Simulation summary

PBE gives a free-standing 2D crystal of CaBiS₂F a calculated widest gap near the Fermi level of 0.793 eV and a calculated gap between filled and empty levels of 0.793 eV.

revPBE gives the (101̄0) surface of wurtzite GaP (P6₃mc, #186) (13.4-Å-thick slab) an ionization potential of 5.2 eV. Experiment gives GaP (F-43m) an ionisation energy of 6 eV (approximate).

LDA gives a calcium-for-barium substitution (Ca_{Ba}) in orthorhombic BaGe (Cmcm, #63) (1/16 substitution) a lattice constant a of 4.897 Å, a lattice constant b of 11.79 Å, a lattice constant c of 4.156 Å, a mean distance from the doped site to its 15 nearest neighbours of 3.719 Å and a change in volume per atom of -1.322 %.

r2SCAN predicts that a neutral titanium vacancy (V_{Ti}) (site 2 of 4) in monoclinic Ti₃CN₂ (C2/m, #12) (relative to the pure elements, supercell of 36 atoms) has a defect formation energy of 4.7 eV.

revPBE predicts that Os (P63/mmc) has a density of states within about 0.4 eV of the Fermi level of 0.606 states/eV per atom.

r²SCAN+rVV10 gives the (101) surface of tetragonal Bi₂O₂Se (I4/mmm, #139) (11.1-Å-thick slab) a calculated band gap of 1.8 eV.

PBE gives hexagonal SrMg₃ (P6₃/mmc, #194) an energy of formation of 0.0 eV per atom.

HSE06@PBE gives the (001) surface of monoclinic PbGeO₃ (C2/m, #12) (13.4-Å-thick slab) a calculated band gap of 2.3 eV. Experiment gives PbGeO3 (phase not stated) an optical gap of 3.94 eV (powder, nanostructure, flower-like microstructures of nanorods 100-300 nm wide, optical absorption edge).